| Formula | Symmetry | System | Functional | Remark | Substitutional energy [eV] |
|---|---|---|---|---|---|
| Chevrel-phase NaMo$_6$Se$_8$ | - | P$_\text{Se}$ (next to 4 Mo), 1 in 16 | PBEsol | - | 0.63 |
| Sc$_2$CrC$_2$ | C2/m, no. 12 | vanadium substituting for Cr, 1 in 6 | r2SCAN | - | -0.55 |
| Co$_3$Al$_3$Si | R$\bar{3}$m, no. 166 | Bi$_\text{Si}$, 1 in 4 | HSE06 | doubtful: it includes the strain energy of another functional's geometry | 2.57 |
| Ni3Si | Pm-3m | Pb substituting for Si, 1 in 8 | HSE06 | - | 2.76 |